First-principles data

Within HSE06, MgMnCl6 (space group C2) is found to have a calculated least direct gap of 2.30 eV. Within r2SCAN, RbAgRhF6 (space group P312) is found to have a calculated least direct gap of 0.19 eV. RbGdMgSe3 (space group Cmcm) was studied in HSE06, where its calculated least direct gap equals 3.40 eV. Within HSE06, Tl2CuNbS4 (space group Fddd) is found to have a calculated least direct gap of 2.57 eV, a calculated band gap with spin-orbit coupling of 2.29 eV and a calculated least direct gap with spin-orbit coupling of 2.49 eV. Within HSE06, CoFe3Cr2(PO4)6 (space group R3) is found to have a calculated least direct gap of 3.00 eV. Rb2TlRhF6 (space group Fm-3m) was studied in HSE06, where its calculated least direct gap equals 4.38 eV, its calculated band gap with spin-orbit coupling equals 4.14 eV and its calculated least direct gap with spin-orbit coupling equals 4.18 eV. Within HSE06, cesium lanthanum sulfate (space group P-3) is found to have a calculated least direct gap of 7.28 eV and a calculated band gap with spin-orbit coupling of 7.20 eV. Within HSE06, Li4RaB2N4 (space group C2/c) is found to have a calculated least direct gap of 4.11 eV, a calculated band gap with spin-orbit coupling of 3.73 eV and a calculated least direct gap with spin-orbit coupling of 4.11 eV. Within HSE06, In2TeSe4 (space group I4/m) is found to have a calculated least direct gap of 2.21 eV, a calculated band gap with spin-orbit coupling of 2.04 eV and a calculated least direct gap with spin-orbit coupling of 2.17 eV. Within HSE06, defect chalcopyrite zinc gallium selenide (space group I-4) is found to have a calculated least direct gap of 2.52 eV, a calculated band gap with spin-orbit coupling of 2.37 eV and a calculated least direct gap with spin-orbit coupling of 2.37 eV. In the lab, it shows a band gap of 2.2 eV (defect chalcopyrite, 298 K, approximate). Within HSE06, Na2U3Se8 (space group C2/m) is found to have a calculated least direct gap of 1.22 eV. Pb2ZnSi2O7 (space group P-421m) was studied in HSE06, where its calculated least direct gap equals 4.17 eV, its calculated band gap with spin-orbit coupling equals 3.93 eV and its calculated least direct gap with spin-orbit coupling equals 3.93 eV. Within HSE06, Ba2SrCo2O6 (space group R-3m) is found to have a calculated least direct gap of 3.60 eV. bavsiite (BaVSi2O7) was studied in HSE06, where its calculated least direct gap equals 4.19 eV. Within HSE06, C12H12BrIO2 (space group P-1) is found to have a calculated least direct gap of 4.46 eV, a calculated band gap with spin-orbit coupling of 4.28 eV and a calculated least direct gap with spin-orbit coupling of 4.30 eV. C2H4O6P2Sn2 (space group P2_1/c) was studied in r2SCAN+rVV10, where its calculated least direct gap equals 4.00 eV and its calculated band gap with spin-orbit coupling equals 3.98 eV. RbK2VF6 (space group P2_1/c) was studied in HSE06, where its calculated least direct gap equals 3.75 eV. Within HSE06, Ba3Fe2Ge4O14 (space group C2) is found to have a calculated least direct gap of 3.79 eV. BaGaH5 (space group P2_1) was studied in GW (G₀W₀@r2SCAN), where its calculated least direct gap equals 5.63 eV, its quasiparticle weight at valence top equals 0.78, its quasiparticle weight at conduction bottom equals 0.83, its calculated band gap with spin-orbit coupling equals 5.31 eV and its calculated least direct gap with spin-orbit coupling equals 5.63 eV. Na2BaP2O7 (space group R32) was studied in HSE06, where its calculated least direct gap equals 5.95 eV and its calculated band gap with spin-orbit coupling equals 5.79 eV. Within r2SCAN+rVV10, C8H10FN3O5 (space group P21) is found to have a calculated least direct gap of 3.36 eV. Hg2CdTe2S (space group Cmc2_1) was studied in HSE06, where its calculated least direct gap equals 0.66 eV, its calculated band gap with spin-orbit coupling equals 0.47 eV and its calculated least direct gap with spin-orbit coupling equals 0.47 eV. Within HSE06, Hg7InS6Cl5 (space group P-1) is found to have a calculated least direct gap of 2.53 eV, a calculated band gap with spin-orbit coupling of 2.51 eV and a calculated least direct gap with spin-orbit coupling of 2.54 eV. When Hg7InS6Cl5 (triclinic) is measured, the band gap is 2.54 eV. Within r2SCAN, Cs3RbV2O7 (space group C2/m) is found to have a calculated least direct gap of 3.99 eV.